Calculations on C on O's site next to N on O's site in HfZrO4 in Pc (polar orthorhombic phase, Hf and Zr in alternate (001) planes, charge 0, spin 1/2, on the O site with 2 Hf and 2 Zr at a mean 2.19 Å and the O site with 2 Hf and 2 Zr at a mean 2.19 Å, about C1 symmetry, nucleus: Hf with 6 O at 2.02 to 2.22 Å and 1 N at 2.41 Å, 3.63 Å from the atom with the most spin) with DD-PBE0 on HSE06 geometries (remark: the isotropic part lacks core polarization) yield an isotropic hyperfine coupling constant of ¹⁷⁷Hf of 34.7 MHz and an axial part (A∥ − A_iso)/2 of the ¹⁷⁷Hf hyperfine tensor of 2.07 MHz. With DD-PBE0 on HSE06 geometries, we obtain for a complex of F replacing O and La replacing Hf (F_O–La_Hf) in hafnium oxide (HfO2) in Pca21, no. 29 (charge +1, spin 1/2, on the O site with 3 Hf at a mean 2.10 Å, about C1 symmetry, nucleus: Hf with 7 O at 2.03 to 2.26 Å, 4.01 Å from the atom with the most spin) (remark: a lower, rearranged state exists; the electron may be partly the host's own; the isotropic part lacks core polarization) an isotropic hyperfine coupling constant of ¹⁷⁷Hf of 13.7 MHz and an axial part (A∥ − A_iso)/2 of the ¹⁷⁷Hf hyperfine tensor of 5.10 MHz.